DFT results

Crystal; Case; Functional; Remark; Quadrupole coupling C_Q of ⁷¹Ga [MHz]; Field-gradient asymmetry η
amorphous InGaZnO4 with a low mass density of 5.24 g cm⁻³; Ga atom (bonded to 4 O at 1.80 to 1.93 Å), defect-free, quenched sample 3; r²SCAN; "such values missed their lab check; a learned potential made the glass"; 19.2; 0.79